Formula & Theory & Remark & Result \\
\hline
c-[CCH(O)CH2CH2CCHCH2CH]* → CCHCH2CHCCH2CH2CHO* on Ru(0001) & harmonic transition-state theory on optB88-vdW//rev-vdW-DF2 & the same calculation in rev-vdW-DF2 missed its lab check on barriers & log10 of the forward rate constant in s⁻¹ at 200 °C 8.6; log10 of the forward rate constant in s⁻¹ at 300 °C 9.5; log10 of the forward rate constant in s⁻¹ at 400 °C 10.1; lg(k_rev/s⁻¹) at 300 °C 4.0 \\
the reaction SiH2Br2* → SiHBr2* + H* on Mo(321) & harmonic transition-state theory on rev-vdW-DF2 & this method missed its lab check on barriers; the path may rise further; it probably has a faster way to split; only an estimate, as no saddle converged; a reactant or product has no intact minimum & log10 of the forward rate constant in s⁻¹ at 200 °C 9.7; log10 of the forward rate constant in s⁻¹ at 300 °C 10.2; log10 of the forward rate constant in s⁻¹ at 400 °C 10.6; log10 of the reaction probability per incident gas molecule at 300 °C 0.0 \\